DFT results

We ran r2SCAN+U on Mn3Cr2Ti(PO4)6 (P1) and found that its bulk over shear modulus is 2.72, its longitudinal sound speed is 7.72 km/s, its transverse sound speed is 3.83 km/s, its mean sound speed is 4.30 km/s, its Debye temperature is 562 K and its minimum lattice thermal conductivity is 1.6 W/(m K).
We ran r²SCAN on LaAsS3 (Pna21) and found that its bulk over shear modulus is 2.32, its longitudinal sound speed is 4.15 km/s, its transverse sound speed is 2.17 km/s, its mean sound speed is 2.43 km/s, its Debye temperature is 251 K and its minimum lattice thermal conductivity is 0.57 W/(m K).
When Sn4Cu2La3 (C2/m) is calculated with r²SCAN (remark: metallic, and in good metals electrons carry most of the heat), the bulk over shear modulus is 1.66, the longitudinal sound speed is 4.16 km/s, the transverse sound speed is 2.40 km/s, the mean sound speed is 2.67 km/s, the Debye temperature is 266 K and the minimum lattice thermal conductivity is 0.56 W/(m K).
We ran r²SCAN on Nd2(C2O4)(HPO3)2·4H2O (P-1) and found that its bulk over shear modulus is 2.00, its longitudinal sound speed is 4.69 km/s, its transverse sound speed is 2.57 km/s, its mean sound speed is 2.87 km/s, its Debye temperature is 382 K and its minimum lattice thermal conductivity is 1.1 W/(m K).